Calculated properties

At the r2SCAN level, orthorhombic MgZnSe2 (320) in Pna21, orthorhombic shows a surface formation energy of 0.44 J/m^2.
According to r2SCAN+rVV10, rhombohedral TlGeTe (0001) in R-3m, rhombohedral has a surface formation energy of 0.14 J/m^2.
At the r2SCAN level, Mn2RuAl2Ge in P4/mmm shows a mean atomic volume of 13.8 A^3/atom.
At the r2SCAN level, tetragonal Hf4FeSi in P4/mcc, tetragonal shows an incompressibility of 136 GPa.
According to DD-RSH-CAM with spin-orbit coupling, triclinic Sb2Si3S6 in P-1, triclinic has a theoretical E_gap of 1.69 eV.
According to r2SCAN+rVV10, chalcopyrite InAlAs2 has a density ρ of 4.81 g/cm³ and an atomization energy per atom of 3.61 eV atom⁻¹.
According to r2SCAN, La2NiO4 in I4/mmm has a G of 77.3 GPa and an elastic modulus of 200 GPa.
At the r2SCAN+rVV10 level, monoclinic Y2MnBBi in C2/m, monoclinic shows a total magnetic moment per atom of 0.00 μB per atom.
At the r2SCAN+U level, tetragonal RbU2O6 in P4mm, tetragonal shows a total magnetic moment per atom of 0.00 μB per atom.
According to r2SCAN, orthorhombic La3ScGe3 in Pbam, orthorhombic has a heat of formation of -0.91 eV atom⁻¹.
At the r2SCAN level, CrAgAl2 in P4mm shows a mean atomic volume of 15.5 A^3/atom.
According to r2SCAN, tetragonal CoGa2 (101) in P4/mmm, tetragonal has a work function of 4.49 eV.
According to r2SCAN+rVV10, the (0001) surface of RbLa2C6O6N6Cl in P63/m has a surface formation energy of 0.33 J/m^2.
According to r2SCAN, tetragonal YInW2N6 in I-4m2, tetragonal has a total magnetic moment per atom of 0.00 μB per atom.
According to r2SCAN, cubic Ti4Nb3Sn in Im-3m, cubic has a G of 39 GPa and an elastic modulus of 107 GPa.
At the r2SCAN level, triclinic YScO2(O2) in P-1, triclinic shows a density ρ of 4.70 g/cm³, an E_compound − E_competing phases of 58 meV/atom and an atomization energy per atom of 6.42 eV atom⁻¹.